Simulation summary

Sn2PtSe5S (#8) by r²SCAN+rVV10 (remark: doubtful) => CBM effective mass 0.49 m_e
NaAgC2 (#123) by optB86b-vdW => CBM effective mass 0.36 m_e
In3AlP3Bi (R3m) by MN15-L => CBM effective mass 0.10 m_e
LiCa2AgF6 (#146) by PBEsol+D3(BJ) => CBM effective mass 0.62 m_e
TlGaF4 (P4/mmm) by PBEsol => CBM effective mass 0.58 m_e
NaRhTe2 (R-3m) by r²SCAN (remark: doubtful) => CBM effective mass 0.41 m_e
Ca3Zn5O8 (#156) by r²SCAN => CBM effective mass 0.31 m_e
Sc2S2Se (#71) by PBEsol => CBM effective mass 0.42 m_e
LiSrAs (#129) by r²SCAN => CBM effective mass 0.24 m_e
Ni2ZrTiO6 (R3) by PBEsol => CBM effective mass 2.26 m_e
Mg2HfTiN4 (#10) by N12 (remark: doubtful) => CBM effective mass 0.39 m_e
K5AuO2Te (#123) by MVS => CBM effective mass 0.93 m_e
CdZn3Te2Se2 (#38) by PBEsol => CBM effective mass 0.07 m_e
BiSeI (P63mc) by vdW-DF-cx => CBM effective mass 0.72 m_e
KLi2VO4 (#121) by r²SCAN => CBM effective mass 4.32 m_e
Li2PbGeSe4 (#121) by LDA => CBM effective mass 0.31 m_e
YNbO4 (C2/m) by LDA => CBM effective mass 1.14 m_e
CaBeSi (#216) by PBEsol+D3(BJ)+SOC => CBM effective mass 0.37 m_e
Ba2SnTe3 (P-3m1) by r²SCAN => CBM effective mass 0.29 m_e
Ti2Pt2GePb (#160) by rSCAN => CBM effective mass 0.99 m_e
Li5PS (P4/mmm) by PBEsol+D3 => CBM effective mass 0.49 m_e
Sc2B3N5 (#44) by TASK (remark: doubtful: the gap is so narrow that the bands may be inverted) => CBM effective mass 0.30 m_e
FrLuSe2 (P63/mmc) by r²SCAN => CBM effective mass 0.44 m_e
CsRbZn2Sb2 (#164) by LDA => CBM effective mass 0.03 m_e
KHg2InSe4 (#23) by PBEsol => CBM effective mass 0.26 m_e
Ca2LaTaO6 (#148) by GAM (remark: doubtful) => CBM effective mass 3.04 m_e
BeZnS2 (Pmc21) by GLLB-SC => CBM effective mass 0.40 m_e
K2ZnGeO4 (#82) by PBEsol => CBM effective mass 0.39 m_e
SrMgS2 (P4/mmm) by r²SCAN => CBM effective mass 0.23 m_e
Ag3TaSSe3 (#160) by PBEsol => CBM effective mass 0.44 m_e
Cs2SrCd2S4 (#12) by PBEsol => CBM effective mass 0.27 m_e
AgH3N3C3O3Cl (#160) by r²SCAN (remark: doubtful) => CBM effective mass 4.25 m_e